1. (001)-oriented silicon substrate with a clean 2×1 germanium cap three atomic layers thick, reaction BH3(g) → BH2* + H* (dissociative adsorption) at the two atoms of one dimer (bare Ge and bare Ge), 2.36 nm² cell: r2SCAN+rVV10 TS distance between the B and Ge atoms that become bonded 2.02 Å, TS distance between the H and Ge atoms that become bonded 1.58 Å, TS bond length of the B–H bond that is cleaved 1.89 Å, lower bound on the TS imaginary frequency 394 cm⁻¹